| Compound | Symmetry | System | Method | Remark | Maximum PF/τ at 300 K [×10¹⁰ W/(m K² s)] | Maximum PF/τ at 600 K [×10¹⁰ W/(m K² s)] | Maximum PF/τ at 900 K [×10¹⁰ W/(m K² s)] |
|---|---|---|---|---|---|---|---|
| CsCl-type cadmium oxide | - | p-type carriers | r2SCAN+SOC | The undoped crystal's own electrons and holes change the coefficient by 10 μV/K or more up to 10²¹ per cm³ at 300 K, up to 10²¹ at 600 K and up to 10²¹ at 900 K, and the second set's often at heavier doping and lower temperature too. Those values hang on the overlap, and on giving electrons and holes the same relaxation time. r2SCAN can close a real gap. HSE06 gives these bands no gap | 12 | 24 | 27 |
| orthorhombic Zr3WN6 | Cmc2_1, No. 36 | n-type conduction | HSE06+SOC | - | 9.1 | 25 | 37 |